Sc4Co2Au (space group R-3m), (0001) surface, 7.1 Å film by DFT-PBEsol => γ_surf 1.3 J m⁻²
CdAgNaSe2(11-20) slab (space group P3m1), film 6.5 angstroms in thickness by DFT-PBEsol => γ_surf 0.4 J m⁻²
VTi3C2Sb2(11-20) slab (space group P3m1), film 8.0 angstroms in thickness by DFT (r2SCAN) => γ_surf 1.7 J m⁻²
AlCd2AgSe4(100) slab (space group I-42m), film 9.0 angstroms in thickness by PET-MAD-S 1.6 (machine-learned potential) => γ_surf 0.6 J m⁻²
Ba2SeTe (space group R-3m), (11-20) surface, 19.0 Å film by DFT (r2SCAN) => γ_surf 0.6 J m⁻²
Ti4HfC2N3(110) slab (space group I4mm), film 8.6 angstroms in thickness by r2SCAN+D3(BJ)-ATM => γ_surf 1.8 J m⁻²
Co3Ni (space group I4/mmm), (100) surface, 7.0 Å film by SevenNet-l3i5 (machine-learned potential) => γ_surf 2.5 J m⁻²
InAg2Au(100) slab (space group I-4m2), film 6.3 angstroms in thickness by MS1 (remark: doubtful: it includes the strain energy of another functional's geometry) => γ_surf 0.9 J m⁻²